low-density non-crystalline InGaZnO₄ (mass density 5.53 g/cm³), Zn atom (bonded to 4 O; 3.25 Å from the defect) at interstitial H (charge -1; as H on metal; nearest metals Zn at 1.6 Å, In at 2.0 Å, Zn at 3.2 Å, Zn at 3.3 Å and In at 3.7 Å)
functional: r2SCAN meta-GGA
remark: such values missed their lab check; a learned potential made the glass; usually not the lowest form at this charge
C_Q (e²qQ/h) of ⁶⁷Zn: 22.5 MHz
quadrupole asymmetry parameter η: 0.76